crystal, case, method, remark, bulk-based ionization potential (IP) of the positive polar face [eV], ionization energy (IE) from the bulk VBM at the face with negative polarization charge [eV]
a free-standing (100) film of 3 cation layers cut from polar orthorhombic (Pca21) Hf0.5Zr0.5O2, "polar axis c, Hf and Zr in alternate planes, bare", one-shot HSE06 on r2SCAN+rVV10 orbitals and geometries, this method missed its lab check; it may have no barrier to the lower form; only metastable; the k-mesh can miss a band edge, 8.43, 8.56